Simulation summary

compound; space group; functional; result
K2CmCl5; Pnma; r²SCAN+rVV10; "K 3p PDOS per atom integrated over occupied states 6.0; DOS-weighted average of E − E_VBM over occupied K 3p states -11.13 eV; Cm 6d electron count per atom (filled states) 1.7; Cm 5f electron count per atom (filled states) 7.1; occupied Cm 5f band center relative to the VBM -1.14 eV; Cl 3p PDOS per atom integrated over occupied states 5.5"
RbK2BiCl6; R3; r²SCAN+rVV10; "Bi 6p PDOS per atom integrated over occupied states 1.8; Cl 3p PDOS per atom integrated over occupied states 5.6; DOS-weighted average of E − E_VBM over occupied Cl 3p states -1.26 eV"
PuAg2Rb3Cl9; C2/m; r²SCAN+U; "Rb 4p PDOS per atom integrated over occupied states 6.0; EF-referenced center of mass of the occupied Rb 4p partial DOS -10.25 eV; Ag 4d PDOS per atom integrated over occupied states 9.8; EF-referenced center of mass of the occupied Ag 4d partial DOS -2.49 eV; Pu 6d PDOS per atom integrated over occupied states 2.1; Pu 5f PDOS per atom integrated over occupied states 5.0"
Rh3YGe2; P6/mmm; r²SCAN; "Ge 4p PDOS per atom integrated over occupied states 2.7; EF-referenced center of mass of the occupied Ge 4p partial DOS -4.21 eV"
C9H16B9CoP2; P-1; r²SCAN+rVV10; "Co 3d PDOS per atom integrated over occupied states 7.7; DOS-weighted average of E − E_VBM over occupied Co 3d states -1.61 eV; B 2p PDOS per atom integrated over occupied states 2.4; DOS-weighted average of E − E_VBM over occupied B 2p states -3.98 eV; C 2p PDOS per atom integrated over occupied states 3.1; DOS-weighted average of E − E_VBM over occupied C 2p states -5.51 eV"
Rb4KTl3I8; R-3m; r²SCAN+rVV10; "Tl 6p PDOS per atom integrated over occupied states 0.9; I 5p PDOS per atom integrated over occupied states 5.6; DOS-weighted average of E − E_VBM over occupied I 5p states -0.99 eV"
antifluorite K2S; -; r²SCAN+rVV10; "K 3p PDOS per atom integrated over occupied states 6.0; DOS-weighted average of E − E_VBM over occupied K 3p states -13.03 eV; S 3p PDOS per atom integrated over occupied states 5.4; DOS-weighted average of E − E_VBM over occupied S 3p states -0.23 eV"
Cu5Rh2; C2/c; r²SCAN; "Rh 4d PDOS per atom integrated over occupied states 8.5; EF-referenced center of mass of the occupied Rh 4d partial DOS -2.39 eV; Cu 3d PDOS per atom integrated over occupied states 9.7; EF-referenced center of mass of the occupied Cu 3d partial DOS -2.74 eV"
Sn3La10P3; P-62m; r²SCAN; "Sn 5p PDOS per atom integrated over occupied states 2.9; EF-referenced center of mass of the occupied Sn 5p partial DOS -1.71 eV; P 3p PDOS per atom integrated over occupied states 3.7; EF-referenced center of mass of the occupied P 3p partial DOS -2.70 eV"
Sc8As3PS4; R-3m; r²SCAN; "P 3p PDOS per atom integrated over occupied states 4.1; EF-referenced center of mass of the occupied P 3p partial DOS -3.59 eV; S 3p PDOS per atom integrated over occupied states 4.8; EF-referenced center of mass of the occupied S 3p partial DOS -5.34 eV"
RuCuO4; P2_1/c; r²SCAN+U; "Cu 3d PDOS per atom integrated over occupied states 9.2; EF-referenced center of mass of the occupied Cu 3d partial DOS -3.52 eV; Ru 4d PDOS per atom integrated over occupied states 5.5; EF-referenced center of mass of the occupied Ru 4d partial DOS -4.71 eV; O 2p PDOS per atom integrated over occupied states 4.8; EF-referenced center of mass of the occupied O 2p partial DOS -3.68 eV"
Pt2MnLa; R-3m; r²SCAN; "La 5d PDOS per atom integrated over occupied states 2.1; EF-referenced center of mass of the occupied La 5d partial DOS -2.76 eV; La 4f PDOS per atom integrated over occupied states 0.2; EF-referenced center of mass of the occupied La 4f partial DOS -2.26 eV; Mn 3d PDOS per atom integrated over occupied states 5.4; EF-referenced center of mass of the occupied Mn 3d partial DOS -3.29 eV"
Ni15NbGe4; P4/mmm; r²SCAN; "Nb 4d PDOS per atom integrated over occupied states 4.4; EF-referenced center of mass of the occupied Nb 4d partial DOS -3.89 eV; Ni 3d PDOS per atom integrated over occupied states 8.9; EF-referenced center of mass of the occupied Ni 3d partial DOS -2.21 eV; Ge 4s PDOS per atom integrated over occupied states 1.5; EF-referenced center of mass of the occupied Ge 4s partial DOS -9.99 eV"
AgRu2Zr3; P4/mmm; r²SCAN; "Zr 4d PDOS per atom integrated over occupied states 3.0; EF-referenced center of mass of the occupied Zr 4d partial DOS -2.56 eV; Ru 4d PDOS per atom integrated over occupied states 7.4; EF-referenced center of mass of the occupied Ru 4d partial DOS -2.80 eV; Ag 4d PDOS per atom integrated over occupied states 9.7; EF-referenced center of mass of the occupied Ag 4d partial DOS -5.44 eV"
V3Pd4; P6/mmm; r²SCAN; "V 3d PDOS per atom integrated over occupied states 3.9; EF-referenced center of mass of the occupied V 3d partial DOS -1.82 eV; Pd 4d PDOS per atom integrated over occupied states 9.2; EF-referenced center of mass of the occupied Pd 4d partial DOS -3.23 eV"
Ce2CrN3; Immm; r²SCAN; "Ce 5d PDOS per atom integrated over occupied states 1.7; EF-referenced center of mass of the occupied Ce 5d partial DOS -3.20 eV; Ce 4f PDOS per atom integrated over occupied states 1.0; EF-referenced center of mass of the occupied Ce 4f partial DOS -1.57 eV; Cr 3d PDOS per atom integrated over occupied states 4.5; EF-referenced center of mass of the occupied Cr 3d partial DOS -2.30 eV"
ZnRh2Y4; P4/mmm; r²SCAN; "Y 4d PDOS per atom integrated over occupied states 2.1; EF-referenced center of mass of the occupied Y 4d partial DOS -2.06 eV; Rh 4d PDOS per atom integrated over occupied states 8.4; EF-referenced center of mass of the occupied Rh 4d partial DOS -2.59 eV; Zn 3d PDOS per atom integrated over occupied states 9.9; EF-referenced center of mass of the occupied Zn 3d partial DOS -7.55 eV"
C18H24Au2Cl2N8P2; P-1; r²SCAN+rVV10; "N 2p PDOS per atom integrated over occupied states 3.3; DOS-weighted average of E − E_VBM over occupied N 2p states -4.18 eV; H 1s PDOS per atom integrated over occupied states 0.7; DOS-weighted average of E − E_VBM over occupied H 1s states -5.67 eV; Cl 3p PDOS per atom integrated over occupied states 5.6; DOS-weighted average of E − E_VBM over occupied Cl 3p states -2.05 eV"
SnAgTeO6; C2/c; r²SCAN; "Ag 4d PDOS per atom integrated over occupied states 9.4; DOS-weighted average of E − E_VBM over occupied Ag 4d states -2.60 eV; Sn 5s PDOS per atom integrated over occupied states 0.6; DOS-weighted average of E − E_VBM over occupied Sn 5s states -6.90 eV; Sn 5p PDOS per atom integrated over occupied states 0.9; DOS-weighted average of E − E_VBM over occupied Sn 5p states -4.40 eV"
AuPtMgSc; F-43m; r²SCAN; "Sc 3d PDOS per atom integrated over occupied states 1.9; EF-referenced center of mass of the occupied Sc 3d partial DOS -2.76 eV; Pt 5d PDOS per atom integrated over occupied states 9.2; EF-referenced center of mass of the occupied Pt 5d partial DOS -3.32 eV; Au 5d PDOS per atom integrated over occupied states 9.7; EF-referenced center of mass of the occupied Au 5d partial DOS -5.29 eV"
NpSi2; I4_1/amd; r²SCAN; "Np 6d PDOS per atom integrated over occupied states 2.6; EF-referenced center of mass of the occupied Np 6d partial DOS -3.37 eV; Np 5f PDOS per atom integrated over occupied states 4.2; EF-referenced center of mass of the occupied Np 5f partial DOS -1.02 eV; Si 3p PDOS per atom integrated over occupied states 2.7; EF-referenced center of mass of the occupied Si 3p partial DOS -4.15 eV"
TlErMgBr6; P-31c; r²SCAN+rVV10; "Tl 6s PDOS per atom integrated over occupied states 2.0; DOS-weighted average of E − E_VBM over occupied Tl 6s states -3.26 eV; Tl 6p PDOS per atom integrated over occupied states 0.8; Er 5d PDOS per atom integrated over occupied states 1.7; Br 4p PDOS per atom integrated over occupied states 5.5; DOS-weighted average of E − E_VBM over occupied Br 4p states -1.87 eV"
BiCuP2O8; P2_1/m; r²SCAN+U; "Bi 6s PDOS per atom integrated over occupied states 1.6; EF-referenced center of mass of the occupied Bi 6s partial DOS -8.66 eV; Bi 6p PDOS per atom integrated over occupied states 1.2; EF-referenced center of mass of the occupied Bi 6p partial DOS -5.27 eV; Cu 3d PDOS per atom integrated over occupied states 9.2; EF-referenced center of mass of the occupied Cu 3d partial DOS -3.51 eV"
TaNi2Se2S; P21/m; r²SCAN+rVV10; "Ni 3d PDOS per atom integrated over occupied states 8.8; EF-referenced center of mass of the occupied Ni 3d partial DOS -1.92 eV; Ta 5d PDOS per atom integrated over occupied states 4.0; EF-referenced center of mass of the occupied Ta 5d partial DOS -3.48 eV; Se 4p PDOS per atom integrated over occupied states 4.4; EF-referenced center of mass of the occupied Se 4p partial DOS -3.90 eV"